Calculated properties

Al8SbAs7 in F-43m, No. 216, P on the Sb site (PSb), ordered alloy, elemental reference states for all atomic chemical potentials by r2SCAN with HSE06 band edges (remark: not checked against measurements) -> defect formation energy E^f for a mid-gap Fermi level -1.31 eV, favored charge state for the Fermi level at the gap center 0.00 e
Si2CN4 in Aea2, No. 41, Ru on the C site (RuC), Δμi = 0 for all elements, relative to the elemental phases by HSE06 hybrid DFT (remark: a hybrid suits this metal reservoir poorly; not checked against measurements) -> defect formation energy E^f for a mid-gap Fermi level 4.97 eV, favored charge state for the Fermi level at the gap center -1 e, E_f(q = +2, EF = E_VBM) 3.02 eV, E_f(q = +1, EF = E_VBM) 3.06 eV, E_f(q = 0, EF = E_VBM) 5.04 eV, E_f(q = -1, EF = E_VBM) 7.86 eV